{"compound": "KCuH2", "space_group": "I-42d", "system": "neutral H vacancy, 32-atom cell", "method": "DFT-r2SCAN", "average outward movement of the atoms coordinating the defect site [Å]": -0.112, "maximum atomic displacement in the host lattice [Å]": 0.462}